DFT results

* Ag3Cu3Al2 in Pm: PET-OMat-S (machine-learned potential) Hill-averaged shear modulus GH 31.08 GPa, VRH Young's modulus 85.14 GPa